Simulation summary

hybrid DFT (HSE06) run on GaAl7N8 [Cm], vanadium (V, which isn't a vacancy) on Ga's site, an ordered alloy finished: dNN(V–N) at q = +2 = 1.81 Å, V off-site displacement, q = +2 = 0.02 Å, dNN(V–N) at q = +1 = 1.86 Å, V off-site displacement, q = +1 = 0.05 Å, dNN(V–N) at q = 0 = 1.95 Å, V off-site displacement, q = 0 = 0.06 Å